First-principles data

r²SCAN run on heavily beryllium-doped 4H-SiC (P6_3mc) with 1.56% carbon-site substitution (7.6×10²⁰ cm⁻³), periodic array of neutral dopants, site beside 4 Si (quasi-cubic), at the undoped r2SCAN lattice, a competing form, moved to the site beside 4 Si (hexagonal), site symmetry 3m (remark: not checked against measurements) finished: E_rel vs. the preferred configuration of 3m site symmetry = 0.02 eV, mean nearest-neighbour distance of beryllium = 2.043 angstrom, minimum nearest-neighbour distance of Be = 1.990 angstrom, longest bond distance from Be to its first coordination shell = 2.061 angstrom, off-centre displacement of beryllium = 0.07 angstrom, total magnetic moment per dopant = 2 Bohr magnetons
r2SCAN+rVV10 run on γ-InSe (R3m) with N on 3.12% of the Se sites (5.3×10²⁰ cm⁻³), bulk layered crystal, periodic array of neutral dopants, site beside 3 In (in its layer's upper half, along z), at the undoped r2SCAN+rVV10 lattice, a competing form, moved to the site beside 3 In (in its layer's lower half, along z), site symmetry 3m (remark: not checked against measurements) finished: E_rel vs. the preferred configuration of 3m site symmetry = 0.01 eV, mean nearest-neighbour distance of nitrogen = 2.139 angstrom, off-centre displacement of nitrogen = 0.68 angstrom, total magnetic moment per dopant = 0.94 Bohr magnetons